r2SCAN run on Ag3Te in C2/m, neutral Te interstitial (Te_i), 32 atoms/cell finished: density of states within about 0.4 eV of the Fermi energy = 0.249 states/eV per atom